Calculated properties

| crystal | symmetry | system | theory | result |
|---|---|---|---|---|
| GeSe | P6₃/mmc | - | rev-vdW-DF2 | density of states within about 0.2 eV of the Fermi energy 0.138 states/eV per atom; shear modulus (VRH average) 31.01 GPa; Young's modulus (Voigt–Reuss–Hill average) 78.60 GPa; relative energy E_rel (reference: Pnma structure) 71.06 meV/atom; Poisson's ratio ν_H in the Hill approximation 0.267; longitudinal sound velocity v_l (polycrystalline) 4.219 km/s |
| IrMo | P3̄m1 | - | PBE | density of states within about 0.2 eV of the Fermi energy 0.982 states/eV per atom |
| NbScCS | R3m | - | PBEsol | density of states within about 0.2 eV of the Fermi energy 0.308 states/eV per atom; mean magnitude of the group velocity on the Fermi surface 3.235 10⁵ m/s |
| CuZn3Sn2 | Pmm2 | - | PBEsol | density of states within about 0.2 eV of the Fermi energy 0.321 states/eV per atom |
| Ti₂SiGe | Pmmm | (001)-plane biaxial strain: +1% | PBE | density of states within about 0.2 eV of the Fermi energy 0.600 states/eV per atom; mean biaxial stress (tension positive) 2.139 GPa |
| Cu₄Pt | R3̄m | (0001)-plane biaxial strain: +1% | r2SCAN | density of states within about 0.2 eV of the Fermi energy 0.328 states/eV per atom; ΔE vs. the undeformed cell 2.625 meV/atom; mean biaxial stress (tension positive) 3.380 GPa |
| δ-WN | P-6m2 | +0.75% uniaxial strain along [11-20] | LDA | density of states within about 0.2 eV of the Fermi energy 0.514 states/eV per atom; mean magnitude of the group velocity on the Fermi surface 7.004 10⁵ m/s |
| WTaSe₂Te₂ | P6̄m2 | - | LDA | density of states within about 0.2 eV of the Fermi energy 0.827 states/eV per atom |